{"formula": "intermetallic MnCoNi₂", "sg": "F-43m, no. 216", "xc": "PET-OMat-S (machine-learned potential)", "remark": "without LO-TO splitting", "ω_max(Γ) [cm^-1]": 245}
{"formula": "CdHgSSe", "sg": "R3m, no. 160", "xc": "r2SCAN", "remark": "without LO-TO splitting", "ω_max(Γ) [cm^-1]": 256}